Calculated properties

At the r²SCAN level, a Ga atom (bonded to 4 O at 1.82 to 1.90 Å) in a-InGaZnO4 (cooling rate 270 K/ps) (defect-free, melt-quenched sample 4) (remark: such values missed their lab check; a learned potential made the glass) shows a ⁷¹Ga quadrupole coupling constant (C_Q) of -17.4 MHz and an electric field gradient asymmetry parameter of 0.73.